Within rev-vdW-DF2, zirconium(IV) selenide (ZrSe2) (space group P-3m1, no. 164) is found to have a V/N of 25.2 A^3/atom.